Simulation summary

## amorphous In-Ga-Zn oxide (In:Ga:Zn = 3:1:1), In atom (with a share of the trapped electrons; neighbours O at 2.16, 2.20, 2.25 and 2.27 Å; nearest metal In at 2.78 Å; 1.99 Å from the defect) at an O vacancy holding one H (charge -1; as H on metal; the missing O was bonded to 3 In; nearest metals In at 1.8 Å, In at 2.0 Å, In at 2.5 Å, Zn at 2.6 Å and In at 3.6 Å)
r2SCAN results
remark: not checked against measurements; a learned potential made the glass; metals trap two of the electrons, and in HSE06 such forms are almost never as stable as charge +1; without the cell's charged background, about 0.2 eV higher per unit of positive charge; with the core hole its sign may differ
initial-state In 1s core-level binding energy shift relative to the In average in the defect-free film: 0.26 eV
In 1s binding energy shift in the initial-state approximation, relative to the same atom without the defect: 0.17 eV

## a-InGaZnO (In:Ga:Zn = 4:2:3), In atom (bonded to 5 O and 1 H; to 6 O without the defect; 2.09 Å from the defect) at an O vacancy holding two H (charge +2; as one H on metal and a hydroxyl; the missing O was bonded to 3 In and 1 Zn; nearest metals In at 2.0 Å, Zn at 2.1 Å, In at 2.3 Å, In at 2.7 Å and Ga at 3.1 Å)
r2SCAN results
remark: not checked against measurements; a learned potential made the glass; without the cell's charged background, about 0.2 eV higher per unit of positive charge; with the core hole its sign may differ
initial-state In 1s core-level binding energy shift relative to the In average in the defect-free film: 0.30 eV
In 1s binding energy shift in the initial-state approximation, relative to the same atom without the defect: 0.27 eV

## non-crystalline InGaZnO4, In atom (bonded to 5 O; 2.63 Å from the defect) at an O vacancy holding two H (charge +2; as one H on metal and a hydroxyl; the missing O was bonded to 3 In and 1 Zn; nearest metals In at 1.8 Å, Zn at 2.0 Å, In at 2.4 Å, In at 2.6 Å and Ga at 3.5 Å)
r2SCAN results
remark: not checked against measurements; a learned potential made the glass; includes a lasting rearrangement of the glass; without the cell's charged background, about 0.2 eV higher per unit of positive charge; with the core hole its sign may differ
initial-state In 1s core-level binding energy shift relative to the In average in the defect-free film: 0.59 eV
In 1s binding energy shift in the initial-state approximation, relative to the same atom without the defect: 0.17 eV

## amorphous In-Zn oxide (In:Zn = 2:1), In atom (bonded to 5 O; to 6 O without the defect; 2.59 Å from the defect) at an O vacancy holding two H (charge +2; as one H on metal and a hydroxyl; the missing O was bonded to 4 In; nearest metals In at 2.1 Å, In at 2.2 Å, In at 2.7 Å, In at 3.1 Å and In at 3.5 Å)
r2SCAN results
remark: not checked against measurements; a learned potential made the glass; without the cell's charged background, about 0.2 eV higher per unit of positive charge; with the core hole its sign may differ
initial-state In 1s core-level binding energy shift relative to the In average in the defect-free film: 0.03 eV
In 1s binding energy shift in the initial-state approximation, relative to the same atom without the defect: 0.43 eV

## a-InGaZnO (In:Ga:Zn = 2:1:2), In atom (neighbours O at 2.08, 2.09, 2.10, 2.11 and 2.15 Å; nearest metal Ga at 2.95 Å), pristine, quenched model 1
r2SCAN results
remark: not checked against measurements; a learned potential made the glass
initial-state In 1s core-level binding energy shift relative to the In average in the defect-free film: -0.46 eV

## a-InGaZnO (In:Ga:Zn = 5:1:6), In atom (bonded to 5 O; to 4 O without the defect; 3.33 Å from the defect) at an O vacancy holding one H (charge -1; as H on metal; the missing O was bonded to 1 In, 1 Ga and 1 Zn; nearest metals Ga at 1.6 Å, In at 2.2 Å, Zn at 2.9 Å, In at 3.3 Å and In at 3.5 Å)
r2SCAN results
remark: not checked against measurements; a learned potential made the glass; it may ionize in a larger cell; metals trap two of the electrons, and in HSE06 such forms are almost never as stable as charge +1; without the cell's charged background, about 0.2 eV higher per unit of positive charge; with the core hole its sign may differ
initial-state In 1s core-level binding energy shift relative to the In average in the defect-free film: 0.18 eV
In 1s binding energy shift in the initial-state approximation, relative to the same atom without the defect: -0.28 eV

## a-InGaZnO (In:Ga:Zn = 4:1:1), In atom (bonded to 4 O; 3.79 Å from the defect) at an O vacancy (charge 0; the missing O was bonded to 2 In, 1 Ga and 1 Zn; nearest metals Ga at 1.3 Å, In at 2.0 Å, In at 2.4 Å, Zn at 2.5 Å and In at 3.5 Å)
r2SCAN results
remark: not checked against measurements; a learned potential made the glass; with the core hole its sign may differ
initial-state In 1s core-level binding energy shift relative to the In average in the defect-free film: 0.18 eV
In 1s binding energy shift in the initial-state approximation, relative to the same atom without the defect: -0.06 eV

## amorphous indium-zinc oxide (5:1 In:Zn), In atom (bonded to 6 O; 3.61 Å from the defect) at interstitial H (charge +1; as a hydroxyl; nearest metals In at 2.4 Å, In at 2.5 Å, In at 2.6 Å, In at 2.8 Å and In at 3.3 Å)
r2SCAN results
remark: not checked against measurements; a learned potential made the glass; without the cell's charged background, about 0.2 eV higher per unit of positive charge; with the core hole its sign may differ
initial-state In 1s core-level binding energy shift relative to the In average in the defect-free film: 0.01 eV
In 1s binding energy shift in the initial-state approximation, relative to the same atom without the defect: 0.03 eV

## non-crystalline In2O3, In atom (bonded to 5 O; 2.14 Å from the defect) at an O vacancy (charge +2; the missing O was bonded to 4 In; nearest metals In at 2.1 Å, In at 2.2 Å, In at 2.3 Å, In at 2.7 Å and In at 3.5 Å)
r2SCAN results
remark: not checked against measurements; a learned potential made the glass; the structure isn't a minimum in HSE06; includes a lasting rearrangement of the glass; without the cell's charged background, about 0.2 eV higher per unit of positive charge; with the core hole its sign may differ
initial-state In 1s core-level binding energy shift relative to the In average in the defect-free film: 0.34 eV
In 1s binding energy shift in the initial-state approximation, relative to the same atom without the defect: 0.39 eV

## a-InGaZnO (In:Ga:Zn = 3:2:1), In atom (bonded to 5 O; 2.89 Å from the defect) at an O vacancy (charge 0; the missing O was bonded to 3 In and 1 Ga; nearest metals Ga at 1.4 Å, In at 1.8 Å, In at 2.3 Å, In at 2.9 Å and Ga at 3.7 Å)
r2SCAN results
remark: not checked against measurements; a learned potential made the glass; the structure isn't a minimum in HSE06; with the core hole its sign may differ
initial-state In 1s core-level binding energy shift relative to the In average in the defect-free film: 0.38 eV
In 1s binding energy shift in the initial-state approximation, relative to the same atom without the defect: 0.04 eV

## a-InGaZnO (In:Ga:Zn = 2:1:1), In atom (bonded to 6 O; 3.87 Å from the defect) (the lower in shift of 2 such) at an O vacancy holding two H (charge 0; as two H on metals; the missing O was bonded to 2 In and 2 Zn; nearest metals Zn at 2.0 Å, In at 2.1 Å, In at 2.2 Å, Zn at 2.5 Å and Zn at 3.4 Å)
r2SCAN results
remark: not checked against measurements; a learned potential made the glass; with the core hole its sign may differ
initial-state In 1s core-level binding energy shift relative to the In average in the defect-free film: 0.00 eV
In 1s binding energy shift in the initial-state approximation, relative to the same atom without the defect: 0.12 eV

## a-InGaZnO (In:Ga:Zn = 2:3:1), In atom (bonded to 5 O; 3.18 Å from the defect) at interstitial H (charge -1; as a hydroxyl; nearest metals Zn at 2.5 Å, Ga at 2.6 Å, In at 2.8 Å, In at 2.9 Å and In at 3.0 Å)
r2SCAN results
remark: not checked against measurements; a learned potential made the glass; metals trap two of the electrons, and in HSE06 such forms are almost never as stable as charge +1; includes a lasting rearrangement of the glass; without the cell's charged background, about 0.2 eV higher per unit of positive charge; with the core hole its sign may differ
initial-state In 1s core-level binding energy shift relative to the In average in the defect-free film: 0.17 eV
In 1s binding energy shift in the initial-state approximation, relative to the same atom without the defect: 0.17 eV